When Ag3TlZrS4 (P-43m, cubic) (+1% (001) biaxial strain) is calculated with SevenNet-l3i5 (machine-learned potential), the volume is 29 Å3/atom.

We ran DFT-PBEsol on SrZn3Ga (I4mm) (-0.75% biaxial strain in the (110) plane) and found that its volume is 19 Å3/atom.

We ran PET-OMat-S (machine-learned potential) on SiGe (Pmma) and found that its volume is 22 Å3/atom.

We ran PET-OMat-S (machine-learned potential) on WMoIrCu (Pmm2, orthorhombic) (uniaxially strained by -1% along [010]) and found that its volume is 15 Å3/atom.

When Ga7As4Sb3 (R3, rhombohedral) is calculated with DFT-r2SCAN, the volume is 25 Å3/atom.

When Rb3CoH6 (Fm-3m) (-1.2% biaxial strain in the (111) plane) is calculated with SevenNet-l3i5 (machine-learned potential), the volume is 16 Å3/atom.

We ran LAK on W3Ir (Pm-3n, cubic) and found that its volume is 16 Å3/atom.

We ran DFT-PBEsol on Nb6Pt7 (R-3m) and found that its volume is 16 Å3/atom.